DFT results

Zr2TlN in P63/mmc; AM05 (remark: doubtful: it includes the strain energy of another functional's geometry); ΔE$_{f}$: -1.2 eV atom⁻¹
InSb$_{4}$Te$_{7}$ in No. 164; r2SCAN+rVV10; ΔE$_{f}$: -0.2 eV atom⁻¹
La$_{2}$Ni$_{2}$Ag in No. 65; PBEsol; ΔE$_{f}$: -0.3 eV atom⁻¹
Li$_{2}$TlNbO$_{4}$ in No. 121; MS-PBEl; ΔE$_{f}$: -2.0 eV atom⁻¹
Ga$_{2}$Si$_{2}$S$_{5}$O in No. 8; SevenNet-l3i5 (machine-learned potential); ΔE$_{f}$: -0.7 eV atom⁻¹
MgZnGa$_{4}$O$_{8}$ in No. 38; LDA (remark: doubtful: it includes the strain energy of another functional's geometry); ΔE$_{f}$: -2.2 eV atom⁻¹
ScAl$_{6}$BN$_{8}$ in No. 156; SevenNet-l3i5 (machine-learned potential); ΔE$_{f}$: -1.3 eV atom⁻¹
La$_{2}$Te$_{3}$ in No. 70; PET-OMat-S (machine-learned potential); ΔE$_{f}$: -1.6 eV atom⁻¹ [measured: La2Te3 (I-43d): formation enthalpy = -187.5 kcal/mol, or -1.626 eV/atom (298 K)]